Compound & System & Functional & Remark & Result \\
\hline
free-standing wz-GaN(0001) (bulk space group P6_3mc, thickness of 10 cation layers) & 2×2 cell, with 3 × (F⁻ added on the positive face and H⁺ added on the negative face) per 35 Å² cell & LDA on r²SCAN+rVV10 geometries & not checked against measurements & γ$_{surf}$ (mean of both faces, relative to the crystal and free HF at 0 K) 0.1 J/m²; E − E(bulk P63mc wurtzite + free HF) at 0 K 14.0 meV per cation; formation energy per pair of surface charges from the clean film and HF (negative when energetically favoured) -4.606 eV \\
freestanding (210)-oriented antipolar Pbca ZrO$_{2}$ thin film with a thickness of 7 cation layers & indexed on a 10.1 × 5.3 × 5.1 Å cell, bare & LDA on r²SCAN+rVV10 geometries & not checked against measurements & γ$_{surf}$ (mean of both faces) 1.8 J/m²; energy with respect to the bulk monoclinic (P21/c) phase 633.0 meV per cation; total energy of the corresponding bulk phase relative to the bulk m-phase (P21/c) 26.4 meV per cation; absolute vacuum-level difference between the two surfaces 0.12 eV \\
unsupported 6-cation-layer (001) slab cleaved from ferroelectric o-HfO$_{2}$ (Pca21) & polar axis c, with 1 × (O replaced by N on the positive face and H⁺ added on the negative face) per 26 Å² cell & r²SCAN+rVV10 & not checked against measurements & γ$_{surf}$ (mean of both faces, relative to the crystal and free NH3 and H2O at 0 K) 2.8 J/m²; E − E$_{ref}$ (ref.: bulk monoclinic P21/c with isolated NH$_{3}$ and H$_{2}$O at 0 K) 802.2 meV per cation; total energy of the corresponding bulk phase relative to the bulk m-phase (P21/c) 44.8 meV per cation \\
a free-standing (011) film of 8 cation layers cut from antipolar orthorhombic (Pbca) Hf0.5Zr0.5O2 & indexed on a 10.0 × 5.2 × 5.1 Å cell, Hf and Zr in alternate planes, bare & r²SCAN on r²SCAN+rVV10 geometries & not checked against measurements & γ$_{surf}$ (mean of both faces) 1.8 J/m²; energy with respect to the bulk monoclinic (P21/c) phase 556.5 meV per cation; total energy of the corresponding bulk phase relative to the bulk m-phase (P21/c) 40.9 meV per cation; absolute vacuum-level difference between the two surfaces 0.05 eV \\